(101) surface of α-cristobalite SiO2 with 4.9 Q³ silanols per nm², reaction O-H* + La(iPrCp)3 → O-La(iPrCp)2* + iPrCpH (first ligand exchange), simulation cell of area 1.63 nm²
functional: RPBE//r2SCAN+rVV10
remark: r2SCAN+rVV10 missed its lab check on barriers; crowded by its periodic images
activation barrier (from the adsorbed state): 0.76 eV
transition-state energy (relative to the separated reactants): 1.21 eV
reverse barrier (from the adsorbed products): 0.79 eV